First-principles data

Calculations on the AgAlSiSe4(001) surface (I-4, no. 82) with r²SCAN+rVV10 yield an E_surf of 0.4 J m-2.
Calculations on the Sr7Pb3N2(100) surface (Cmmm, no. 65) with r2SCAN meta-GGA yield an E_surf of 0.6 J m-2.
Calculations on the ZrNbB2(001) surface (Amm2, no. 38) with r2SCAN meta-GGA yield an E_surf of 2.3 J m-2.
With r2SCAN meta-GGA, we obtain for the YZn8Ti7F48(01-12) surface (R-3, no. 148) an E_surf of 0.3 J m-2.